First-principles data

PBE0@PBE gives a neutral Ge vacancy in Ge3N4 [I-43d] (28-atom cell) a theoretical E_LUMO − E_HOMO of 1.887 eV, a cell spin magnetic moment of 4 Bohr magnetons and a largest local spin magnetic moment μ_spin of 0.259 Bohr magnetons.